{"compound": "ordered Mg0.25Zn0.75O", "space_group": "#156", "system": "(0001) in-plane biaxial strain of +0.8%", "method": "GGA-PBEsol", "conduction-band effective mass [m0]": 0.19}
{"compound": "BiSbSe2Te", "system": "atomically thin sheet", "method": "GGA-PBE", "calculated energy gap [eV]": 0.91}